Li2HfWO6 (R3) was studied in PBEsol, where its shear modulus equals 83 GPa and its Young's modulus equals 203 GPa.

SmMoO4F (P2_1/c) was studied in HSE06 (remark: 4f levels left out), where its calculated least direct gap equals 5.60 eV.